Calculated properties

With DFT (PBEsol), we obtain for the band of the O-H stretch of hydrogen-bonded OH bonded to two Zr (the lower in wavenumber of 2 such; one mode per cell) at the reacting site after the step O-H* + SiMe3(NMe2) → O-SiMe3* + HNMe2 on hydroxylated m-ZrO2(001) (7.5 μ-OH per nm²) (simulation cell of 1.1 nm²) (remark: not checked against measurements; the product may have lower forms) an infrared intensity (per cell, field normal to the surface) of 3.5 km/mol.

With RPBE, we obtain for beryllium selenide in F-43m ([110] tensile deformation with full transverse and shear relaxation) (remark: the same calculation in r2SCAN missed its lab check) an ideal tensile strength (first peak of the true stress) of 14.1 GPa.

Calculations on the reaction OH* + tBuOH → OtBu* + H2O (surface group's replacement) on α-cristobalite SiO2(101) with a single-silanol density of 4.9 nm⁻² (simulation cell of area 1.63 nm²) with HSE06-D3(BJ)//r2SCAN+rVV10 yield a lowest unoccupied level of the slab (after the step, with any gaseous product gone, relative to vacuum) of -1.14 eV.

With r2SCAN+rVV10, we obtain for a vacuum-separated HfO2 (001) slab containing 6 cation planes and constructed from the tetragonal structure (space group P42/nmc) (indexed in a 3.6 × 3.6 × 5.2 Å basis, double-sided NH3 adsorption, 1 per side per 25 Å² cell) (remark: not checked against measurements; the film left that phase as it relaxed, and what it became depends on the search) an effective coordination number in cation layer 1 (counted from the surface, mean of both faces) of 5.4.

Calculations on perovskite BaZrO3 with 1 Mg for Zr and 2 Nb for Zr in 8 formula units (lowest arrangement found, stress-free, space group P4/m, pseudocubic axes a ≤ b ≤ c, single domain at 0 K and fixed strain) with DFT-LDA (remark: the same calculation in r2SCAN+rVV10 missed its lab check) yield a mean static permittivity of 55.2, a static permittivity along a of 55.8, a static permittivity along b of 55.8 and a static permittivity along c of 54.0.

Calculations on Cu on Al's site in YAG (Y3Al5O12) in Ia-3d (on the 16a site with 6 O neighbours at a mean 1.92 Å) with r2SCAN with HSE06 band edges (remark: such peaks were too low in GaN; this method missed its lab check on levels) yield an emission peak if radiative (electron capture at charge 0) of 2.20 eV.

Calculations on H3PO4-mediated Sn–O bond scission in the SnO2 model cluster SnF3-OSn(OH)3 in water (3 additional explicit waters, etchant concentration 1 mol L⁻¹, via initial coordination of the entering ligand to the metal, not the lowest route located) with PBE0-D3(BJ)/SMD//B3LYP-D4 (remark: this method missed its lab check; rough, as a constrained structure stands in for a saddle; the metal has fewer neighbors than in many solids, so may react far more easily than its film; the metal may hold too few waters; ωB97M-V's barriers on metals are below measured ones; forms with a further bridge, which can be much lower, were left out) yield a Gibbs energy barrier at 25 °C (largest rise from the reactants or any minimum reached first) of 65.7 kJ/mol.

Calculations on the reaction Al(N(CH3)2)(acac)* → Al(acac)* + N(CH3)2* on Al/Cu-terminated θ-CuAl2(101) (acac: acetylacetonate) with optB88-vdW//rev-vdW-DF2 (remark: this method puts whole depositions too far uphill) yield a reaction energy (each species adsorbed separately) of 0.68 eV.

Calculations on the reaction 0.7234 W(s) + H2O2(g) → 0.04255 W17O47(s) + H2(g) with RPBE//rev-vdW-DF2 (remark: not checked against measurements) yield an electronic reaction energy of -4.19 eV, a reaction free energy with each gas at 1 bar (200 °C) of -4.08 eV, a reaction free energy with each gas at 1 bar (300 °C) of -4.02 eV and a reaction free energy with each gas at 1 bar (400 °C) of -3.96 eV.

Calculations on phosphorus at the silicon position adjacent to lanthanum at the hafnium position in hafnon (hafnium silicate) (most stable configuration of each charge state) with DD-r2SCAN (remark: its two charges lie on unlike sites or axes; not checked against measurements) yield a transition level above valence band (0/-2) of 6.90 eV, a pressure coefficient of the transition level's height above the valence band (0/-2) of 22 meV/GPa and a pressure coefficient of the transition level's depth below the conduction band (0/-2) of 3 meV/GPa.

With r2SCAN-D4//ωB97X-D3(BJ), we obtain for the reactant adduct in the vapor-phase protolysis step Zr(CH3O)2Cl2 + CH3OH → Zr(CH3O)3Cl + HCl (spin multiplicity 1) (remark: not checked against measurements) an enthalpy at 298 K relative to the separated reactants of -67.2 kJ/mol.

Calculations on gallium at the titanium position adjacent to aluminum at the titanium position in rutile titanium dioxide in P4_2/mnm (charge -1, spin 1/2, about C1 symmetry, nucleus: O with 1 Al at 1.96 Å, 1 Ga at 2.06 Å and 1 Ti at 2.19 Å, with the most spin) with PBEsol on HSE06 geometries (remark: this charge is never the stable one) yield an isotropic ¹⁷O hyperfine coupling a of -22.8 MHz, an axial ¹⁷O hyperfine coupling b (A∥ = a + 2b) of -81.0 MHz, a quadrupole coupling eQVzz/h of ¹⁷O of -6.60 MHz and a net spin on the atom (in its Voronoi cell) of 0.558 electrons.

Calculations on gaseous GaCl2(OiPr) (name: dichloro(isopropoxo)gallium) with G0W0@ωB97X-D3(BJ)//ωB97X-D3(BJ) (remark: not checked against measurements) yield a binding energy of occupied level 20 (counted from the highest, with levels of like energy grouped) of 27.5 eV, a binding energy of occupied level 21 (counted from the highest, with levels of like energy grouped) of 27.8 eV, a binding energy of occupied level 22 (counted from the highest, with levels of like energy grouped) of 27.9 eV and a binding energy of occupied level 23 (counted from the highest, with levels of like energy grouped) of 31.0 eV.

With rev-vdW-DF2, we obtain for N2O adsorbed on Rh(111) precovered with 1.9 (EtCp) per nm² (1.57 nm² cell) a net Bader charge on the adsorbate of -0.83 e, a work function change on adsorption of 0.30 eV and a highest harmonic wavenumber of the adsorbate of 1514 cm-1.

Calculations on a nitrogen monovacancy adjacent to scandium at the gallium position in wurtzite gallium nitride in P6_3mc (charge -1, spin 1, about Cs symmetry, nucleus: Sc with 3 N at 2.11 to 2.13 Å, part of the defect and with the most spin) with HSE06 hybrid DFT (remark: not checked against measurements; the ground state is unsure; the sign means little, as η is near 1) yield a quadrupole coupling eQVzz/h of ⁴⁵Sc of -10.3 MHz and a field-gradient asymmetry η of 0.93.

With G0W0@ωB97X-D3(BJ)//ωB97X-D3(BJ), we obtain for gaseous OsF2 (name: osmium difluoride) (remark: not checked against measurements) a binding energy of occupied level 13 (counted from the highest, with levels of like energy grouped) of 36.3 eV.